First-principles data

* Si-I, Tc_{Si}, charge 0, spin 1/2, about D2d symmetry, nucleus: Tc with 4 Si at 2.37 Å, part of the defect and with the most spin: hybrid DFT (HSE06) (remark: not checked against measurements) quadrupole coupling eQVzz/h of ⁹⁹Tc -33.2 MHz, field-gradient asymmetry η 0.00